{"formula": "Ag2CoF5", "sg": "Pbam", "xc": "r²SCAN+U+rVV10", "nearest-neighbour Co–F distance [angstrom]": 1.99, "nearest-neighbour Ag–F distance [angstrom]": 2.29}